compound	case	theory	remark	log10 of the relative uptake rate on Ru(0001) versus SiOCH at 150 °C	log10 of the relative uptake rate on Ru(0001) versus SiOCH at 250 °C	log10 of the relative uptake rate on Ru(0001) versus SiOCH at 350 °C
uncovered Ru(0001) compared with a SiOCH surrogate, methylated amorphous SiO2 carrying 2.8 Si-bound CH3 and 1.4 OH per nm²	initial uptake of bis(ethylcyclopentadienyl)ruthenium after the inhibitor hexamethyldisilazane (100 Pa; a full layer wherever it stays), under 10 Pa of precursor	transition-state theory on optB88-vdW//r2SCAN+rVV10 (no better than guessing on published processes)	r2SCAN+rVV10 missed its lab check on sticking probabilities; first steps on ideal surfaces, not a film's selectivity; one patch of a glass that a learned potential made; the slab may have a lower form; this approach missed its lab check on selectivity; uptake on Ru(0001) is rough	17.8	13.4	10.4